formula & space group & theory & net piezomagnetic moment per magnetic atom at 1% strain [Bohr magnetons] & strain-induced μ₀M (ε = 1%) [mT] & energy gain of the unstrained magnetic order over the lowest-energy collinear order [meV per magnetic atom] \\
\hline
Ti$_{7}$C$_{3}$ & R$\bar{3}$m & r2SCAN & 0.00 & 0 & 0.0 \\